Ti$_2$Sc$_2$N$_3$ [P$\bar{1}$, triclinic], O-for-N substitution (ON) (next to 4 Sc and 2 Ti), site fraction 1/15 by HSE12 => N(E) within ~0.4 eV of E$_F$ 0.256 states/eV per atom
NbSiSe [P4/nmm, tetragonal], neutral Se vacancy (VSe), supercell of 48 atoms by rVV10 => N(E) within ~0.4 eV of E$_F$ 0.471 states/eV per atom
Al$_2$ZnPtCa [I4mm, tetragonal], neutral Al vacancy (VAl), supercell of 25 atoms by hybrid DFT (HSE06) => N(E) within ~0.4 eV of E$_F$ 0.406 states/eV per atom
filled skutterudite SnCo$_4$Sb$_{12}$, neutral Sb vacancy (VSb), supercell of 34 atoms by optB86b-vdW => N(E) within ~0.4 eV of E$_F$ 0.289 states/eV per atom
Sn$_3$NiIr$_2$Sc$_3$ [P$\bar{6}$2m, hexagonal], In-for-Sn substitution (InSn), 11.1% In substitution by v2-sregTM => N(E) within ~0.4 eV of E$_F$ 0.389 states/eV per atom
AlTi$_2$ [I4/mmm, tetragonal], Zn-for-Al substitution (ZnAl), site fraction 1/9 by r2SCAN+SOC => N(E) within ~0.4 eV of E$_F$ 0.736 states/eV per atom
ordered CaGa$_{0.5}$Al$_{0.5}$ [Cmcm, orthorhombic] by r2SCAN-L => N(E) within ~0.4 eV of E$_F$ 0.600 states/eV per atom
In$_6$Ag$_6$Ca [C2/m, monoclinic] by hybrid DFT (HSE06) => N(E) within ~0.4 eV of E$_F$ 0.290 states/eV per atom
Al$_4$InAu$_3$Ca$_2$ [P$\bar{4}$m2, tetragonal], Cd-for-In substitution (CdIn), site fraction 1/4 by r2SCAN+SOC => N(E) within ~0.4 eV of E$_F$ 0.391 states/eV per atom
AlTi$_3$Mg$_2$S$_8$ [R$\bar{3}$m, rhombohedral], neutral Ti vacancy (VTi), supercell of 28 atoms by r2SCAN+D3(BJ) => N(E) within ~0.4 eV of E$_F$ 0.274 states/eV per atom, spin polarization near the Fermi level 62.52 %, total spin moment per cell 1.995 Bohr magnetons, maximum spin magnetic moment on a single atom 0.602 Bohr magnetons
WSnS2Te2 [Cm], As substituting for Te (9-fold site), 1 in 12 by hybrid DFT (HSE06) (remark: doubtful: the cells may differ in a second way, such as a distortion that only some of them made, so their differences needn't come from the stated change) => N(E) within ~0.4 eV of E$_F$ 0.236 states/eV per atom
Mo$_6$Ta [R$\bar{3}$, rhombohedral] by DFT (r2SCAN) => N(E) within ~0.4 eV of E$_F$ 0.511 states/eV per atom